First-principles data

CoAg3Cu4 (Pmm2) / PET-OMat-S (machine-learned potential) / VRH shear modulus G: 30.60 GPa / VRH-averaged elastic modulus E: 84.32 GPa / Poisson's ratio (Hill): 0.378 / speed of sound (longitudinal, polycrystalline): 4.067 km s⁻¹ / isotropic aggregate V_S: 1.801 km s⁻¹ / θ_D from the mean sound velocity: 251.0 K
rhombohedral HfZrV₂N₄ (R3m) / PET-OMat-S (machine-learned potential) / VRH shear modulus G: 127.1 GPa / VRH-averaged elastic modulus E: 323.9 GPa / elastic stiffness constant C11: 390.9 GPa / elastic stiffness constant C12: 154.4 GPa / elastic stiffness constant C13: 165.4 GPa / elastic stiffness constant C33: 402.5 GPa
rhombohedral SbScO₃ (R3m) / MACE-MPA-0 (machine-learned potential) / VRH shear modulus G: 36.47 GPa / VRH-averaged elastic modulus E: 95.56 GPa / elastic stiffness constant C11: 193.5 GPa / elastic stiffness constant C12: 95.16 GPa / elastic stiffness constant C13: 39.62 GPa / elastic stiffness constant C33: 94.28 GPa
tetragonal Rh₈Cu (I4/mmm) / PET-OMat-S (machine-learned potential) / VRH shear modulus G: 116.4 GPa / VRH-averaged elastic modulus E: 298.1 GPa / elastic stiffness constant C11: 395.6 GPa / elastic stiffness constant C12: 115.0 GPa / elastic stiffness constant C13: 166.3 GPa / elastic stiffness constant C33: 346.1 GPa
La3Rh2ZnGa2 (Imm2) / PET-OMat-S (machine-learned potential) / VRH shear modulus G: 13.60 GPa / VRH-averaged elastic modulus E: 37.59 GPa / maximum zone-centre phonon frequency ω_max of the modelled cell: 166.9 1/cm / configurational energy (Amm2 ordering taken as zero): -2.799 meV/atom / Poisson's ratio (Hill): 0.382 / speed of sound (longitudinal, polycrystalline): 3.129 km s⁻¹
Ti2Co3Ag2 (R3m) / SevenNet-l3i5 (machine-learned potential) / VRH shear modulus G: 26.93 GPa / VRH-averaged elastic modulus E: 74.75 GPa / elastic stiffness constant C11: 149.3 GPa / elastic stiffness constant C12: 81.93 GPa / elastic stiffness constant C13: 85.34 GPa / elastic stiffness constant C33: 211.6 GPa
orthorhombic Ru₆Ag₆CuNi₃ (Fmm2) / SevenNet-l3i5 (machine-learned potential) / VRH shear modulus G: 27.60 GPa / VRH-averaged elastic modulus E: 78.34 GPa / Poisson's ratio (Hill): 0.419 / speed of sound (longitudinal, polycrystalline): 4.339 km s⁻¹ / isotropic aggregate V_S: 1.619 km s⁻¹ / θ_D from the mean sound velocity: 223.2 K
KB2BiO6 (R-3) / optB88-vdW / VRH shear modulus G: 27.89 GPa / VRH-averaged elastic modulus E: 71.59 GPa / elastic stiffness constant C11: 128.4 GPa / elastic stiffness constant C12: 33.78 GPa / elastic stiffness constant C13: 38.84 GPa
tetragonal GdAgOTe (P4/nmm) / MACE-MPA-0 (machine-learned potential) / VRH shear modulus G: 28.05 GPa / VRH-averaged elastic modulus E: 72.94 GPa / elastic stiffness constant C11: 107.6 GPa / elastic stiffness constant C12: 54.63 GPa / elastic stiffness constant C13: 38.68 GPa / elastic stiffness constant C33: 79.95 GPa
tetragonal ScBiTe (P4/nmm) / LDA / VRH shear modulus G: 31.32 GPa / VRH-averaged elastic modulus E: 81.82 GPa / elastic stiffness constant C11: 111.6 GPa / elastic stiffness constant C12: 76.77 GPa / elastic stiffness constant C13: 33.08 GPa / elastic stiffness constant C33: 126.9 GPa
rhombohedral Mg₂PdGaO₆ (R3) / SevenNet-l3i5 (machine-learned potential) / VRH shear modulus G: 50.23 GPa / VRH-averaged elastic modulus E: 136.5 GPa / elastic stiffness constant C11: 242.1 GPa / elastic stiffness constant C12: 137.7 GPa / elastic stiffness constant C13: 118.6 GPa / elastic stiffness constant C33: 217.5 GPa
FeTi2Te4 (C2/m) / PET-OMat-S (machine-learned potential) / VRH shear modulus G: 31.74 GPa / VRH-averaged elastic modulus E: 75.24 GPa / Poisson's ratio (Hill): 0.185 / speed of sound (longitudinal, polycrystalline): 3.506 km s⁻¹ / isotropic aggregate V_S: 2.179 km s⁻¹ / θ_D from the mean sound velocity: 249.7 K
Co5Ni2Si2Ge2 (P3m1) / PET-OMat-S (machine-learned potential) / VRH shear modulus G: 52.74 GPa / VRH-averaged elastic modulus E: 143.7 GPa / elastic stiffness constant C11: 289.9 GPa / elastic stiffness constant C12: 195.3 GPa / elastic stiffness constant C13: 84.03 GPa / elastic stiffness constant C33: 277.2 GPa
orthorhombic Zn₅STe₄ (Imm2) / Stillinger-Weber (force field) / VRH shear modulus G: 26.55 GPa / VRH-averaged elastic modulus E: 70.64 GPa / Poisson's ratio (Hill): 0.331 / speed of sound (longitudinal, polycrystalline): 4.391 km s⁻¹ / isotropic aggregate V_S: 2.209 km s⁻¹ / θ_D from the mean sound velocity: 247.3 K
hexagonal InNbCN (P6̄m2) / PET-MAD-S 1.6 (machine-learned potential) / VRH shear modulus G: 109.5 GPa / VRH-averaged elastic modulus E: 283.6 GPa / elastic stiffness constant C11: 412.2 GPa / elastic stiffness constant C12: 164.6 GPa / elastic stiffness constant C13: 114.5 GPa / elastic stiffness constant C33: 456.4 GPa
orthorhombic Gd₂Ni₈SnGe (Immm) / PET-OMat-S (machine-learned potential) / VRH shear modulus G: 56.71 GPa / VRH-averaged elastic modulus E: 148.6 GPa / Poisson's ratio (Hill): 0.311 / speed of sound (longitudinal, polycrystalline): 4.764 km s⁻¹ / isotropic aggregate V_S: 2.497 km s⁻¹ / θ_D from the mean sound velocity: 338.4 K